Simulation summary

a-InGaZnO (In:Ga:Zn = 3:2:1), Ga atom (bonded to 4 O; 3.28 Å from the defect) at an O vacancy holding two H (charge 0; as two H on metals; the missing O was bonded to 2 In and 1 Zn; nearest metals In at 2.0 Å, Zn at 2.3 Å, In at 2.4 Å, Ga at 2.8 Å and Ga at 3.4 Å) by r2SCAN (remark: such values missed their lab check; a learned potential made the glass; the sign means little, as η is near 1) => ⁷¹Ga quadrupolar coupling constant C_Q 10.3 MHz, η (EFG) 0.96
amorphous SiO2 with 4.1×10¹⁴ OH/cm², reaction O-H* + Ru(tmm)(CO)3 → O-Ru(CO)3(tmm·H)* (Ru(tmm)(CO)3 = tricarbonyl(trimethylenemethane)ruthenium) at a full inhibitor layer of CF3COOH (bound by CF3COOH + OH* → C2O2F3* + H2O; 3.4 per nm²), less one molecule per cell,, in-plane cell area 1.45 nm², pressure of the gas 10 Pa by transition-state theory on HSE06-D3(BJ)//r²SCAN+rVV10 (remark: not checked against measurements; from a constrained structure, not a true saddle; one patch of a glass that a learned potential made; the product can fall back, so it assumes a further step that takes 1 s; the slab has a lower form; with estimated vibrations) => log10 of the net turnover frequency in s⁻¹ at 150 °C, neglecting competing reactions -13.4, log10 of the net turnover frequency in s⁻¹ at 250 °C, neglecting competing reactions -13.6, log10 of the net turnover frequency in s⁻¹ at 350 °C, neglecting competing reactions -13.7
TiO2 in the rutile structure with Lu on 2 of the Ti sites and 1 O site left vacant in 16 formula units, lowest-energy configuration found, relaxed to zero stress, space group P1, ideal rutile axes with a ≤ b, single domain at 0 K and constant strain by LDA (remark: the same calculation in r2SCAN+rVV10 missed its lab check; the rutile cell can't hold a distortion that may lower it; the cell is polar, so this may be a frozen ferroelectric's response; undoped rutile TiO2 comes out much too soft) => c-axis relative permittivity between −1 and +1 MV/cm 213, change in c-axis polarization on applying 1 MV/cm along c with the stiffer polarity 13.99 μC cm⁻², energy-storage density W at E = 1 MV/cm (E ∥ c, stiffer polarity) 6.26 J/cm³, induced dipole moment per unit volume at 1 MV/cm along +c or −c, whichever is dielectrically softer 23.58 μC cm⁻², stored energy density W at E = 1 MV/cm (E ∥ c, softer sense) 10.27 J/cm³
germanium (Ge), substitutional Ag impurity, μ_tot(q = +1) = 0 μB, μ_tot(q = 0) = 1 μB by DD-r²SCAN (remark: the spin is unsure; depends on the cell's size; such values missed their lab check) => lattice relaxation energy in charge state +1, starting from the relaxed structure of charge state 0 0.03 eV, Huang–Rhys factor for lattice relaxation after the charge-state change 0 → +1, evaluated in charge state +1 6.1, energy of the effective phonon mode at charge +1, 1D configuration coordinate for the +1/0 transition 5 meV, lattice relaxation energy in charge state 0, starting from the relaxed structure of charge state +1 0.05 eV, Huang–Rhys factor for lattice relaxation after the charge-state change +1 → 0, evaluated in charge state 0 5.3, energy of the effective phonon mode at charge 0, 1D configuration coordinate for the +1/0 transition 9 meV
free pair of neutral silicon and lead atoms, lowest state found, E(AB) − E(A) − E(B) by scalar-relativistic r²SCAN (remark: not checked against measurements) => potential energy of interaction with the atoms 0.25 Å apart 10677.4 eV, potential energy of interaction with the atoms 0.3 Å apart 6864.3 eV, potential energy of interaction with the atoms 0.35 Å apart 4641.0 eV, potential energy of interaction with the atoms 0.4 Å apart 3244.9 eV, potential energy of interaction with the atoms 0.45 Å apart 2317.0 eV, potential energy of interaction with the atoms 0.5 Å apart 1688.4 eV
amorphous InGaZnO4 (cooled at 270 K/ps), O atom (bonded to 1 Ga and 2 Zn; to 1 Ga and 3 Zn without the defect; 3.72 Å from the defect) at interstitial H (charge -1; as a hydroxyl; nearest metals Zn at 2.1 Å, Ga at 2.3 Å, Ga at 2.5 Å, In at 2.9 Å and In at 3.2 Å) by HSE06 on r²SCAN geometries (remark: such values missed their lab check; a learned potential made the glass; metals trap two of the electrons, and in HSE06 such forms are almost never as stable as charge +1; includes a lasting rearrangement of the glass) => ¹⁷O QCC (C_Q) 4.75 MHz
CaF2 (Fm-3m), Cu migration by the vacancy mechanism, path: the lowest for long-range travel, on Ca's site, paired with a vacancy of Ca, charge -2 by HSE06 (remark: a rival form or path lies close; the supercell may bias an open shell's anisotropy; not checked against measurements) => strain derivative of the migration barrier for biaxial strain in the (001) plane (tensile positive), minimum over orientations -160 meV/%, biaxial strain sensitivity of the activation energy for migration, (001) plane, tension positive, signed maximum over orientations -19 meV/%, lowest (signed) strain coefficient of the migration energy among orientations, under uniaxial tension along [110] -101 meV/%, (∂Em/∂ε)_max over orientations, uniaxial stress along [110], tension positive 54 meV/%
bare Ru(0001), reaction Ru(tmm)(CO)3 → C7H5O3Ru* + H* (by C-H scission; Ru(tmm)(CO)3 = tricarbonyl(trimethylenemethane)ruthenium) at a full inhibitor layer of C6H6 (bound by C6H6 → C6H6*; 2.5 per nm²), 1.57 nm² cell by r²SCAN+rVV10 (remark: an inhibitor lifts off the surface, over an unknown barrier; includes a rearrangement of the surface; the inhibitors move aside, over an unknown barrier) => QTAIM charge of the reacting C atom at the transition state -0.34 e, QTAIM charge of the reacting H atom at the transition state -0.06 e
*CH4 → *CH3 + *H on Mo(321) predosed with carbon to 5.4 atoms nm⁻², cell cross-section 1.11 nm^2 by harmonic transition-state theory on RPBE//rev-vdW-DF2 (remark: the layer has a lower arrangement that the search missed; the surface itself rearranges; counts from the reactant's rearranged layer; any barrier to entering the layer is left out) => log10 γ (reaction probability per gas-phase collision with the surface, no blocking by the layer, 300 °C) -4.0
the aqueous cleavage of the Hf-O bond of Hf(OH)3-OTi(OH)3 (a cluster model of doped or mixed HfO2) by HF with H3O⁺, 3 further explicit waters, etchant at 1 mol/L, its parts already together, a path on which the metal first binds the new group by ωB97M-V/C-PCM//B3LYP-D4 (remark: this method missed its lab check; the change with temperature is unreliable; rough, as its top isn't a saddle; the metal has fewer neighbors than in many solids, so may react far more easily than its film; the metal may hold too few waters; ωB97M-V's barriers on metals are below measured ones; forms with a further bridge, which can be much lower, were left out) => base-10 logarithm of the per-bond Eyring rate in s⁻¹ at 80 °C and a pre-associated etchant concentration of 1 mol L⁻¹ -0.7
amorphous HfO2 with 6.7 OH per nm², reaction O-H* + Ru(EtCp)(dmpd) → O-Ru(dmpd)* + EtCpH (Ru(EtCp)(dmpd) = (2,4-dimethylpentadienyl)(ethylcyclopentadienyl)ruthenium), 1.19 nm² cell by optB88-vdW//r²SCAN+rVV10 (remark: r2SCAN+rVV10 missed its lab check on barriers; crowded by its periodic images; one patch of a glass that a learned potential made) => activation barrier relative to the adsorbed state 1.94 eV, saddle-point energy relative to the isolated reactants 0.45 eV
CCHCHCO adsorbed on Ir(211) by rev-vdW-DF2 => minimum adsorbate–surface C–Ir distance 1.98 Å, minimum adsorbate–surface O–Ir distance 2.11 Å, longest C-C bond length in the adsorbate 1.45 Å, internal C-H bond length of the adsorbate 1.09 Å, internal C-O bond length of the adsorbate 1.28 Å
Y-doped wurtzite GaN with Y on 16.7% of cation sites, zero stress, single Ga40Y8N48 SQS, monodomain state by HSE06 (remark: the same calculation in r2SCAN+rVV10 missed its lab check) => piezoelectric modulus d33 7.3 pm/V, piezoelectric modulus d31 -3.3 pm/V, piezoelectric modulus d15 -4.1 pm/V, piezoelectric strain coefficient d33,f of a laterally clamped film, along c 4.73 pm/V
free pair of neutral copper and lutetium atoms, collision treated classically, repulsive wall only, lowest state found, as a function of relative translational energy by scalar-relativistic ωB97M-V (remark: not checked against measurements) => momentum-transfer cross section at 100 eV 4.10 Å², momentum-transfer cross section at 300 eV 2.66 Å², momentum-transfer cross section at 1000 eV 1.55 Å², momentum-transfer cross section at 3000 eV 0.874 Å²
O penetration TS at RhAl(110) (Al/Rh-terminated), the most weakly bound atom of an adsorbed layer of 5.3 O atoms/nm² (4 per cell), with the others left on the surface, between its most stable site up to 2.15 Å deep and that 2.15 to 4.3 Å deep by rev-vdW-DF2 => height of the oxygen atom over the uppermost atoms of the pristine surface -2.31 Å, shortest O–Al distance 1.75 Å, shortest O–Rh distance 2.09 Å, shortest distance from this oxygen atom to another oxygen atom of the layer 3.92 Å, atoms-in-molecules (AIM) charge of oxygen -1.42 e
Zr-doped ZnO (P63mc, 2.08% of Zn sites substituted, 8.8×10²⁰ cm⁻³), neutral dopants on a regular lattice, r2SCAN cell of the dopant-free crystal, SOC off by TASK on r²SCAN geometries (remark: the same calculation in HSE06 missed its lab check) => computed change in Eg on adding as many electrons to the undoped host in jellium -0.093 eV, optical gap widening in a charged cell of the undoped host with as many extra electrons and a uniform positive background 1.509 eV, optical mass m_opt with the donors replaced by host atoms and jellium at the same free-electron count 0.503 m_0, intraband plasma frequency of the pure host at equal electron doping with a homogeneous neutralizing background 2.20 eV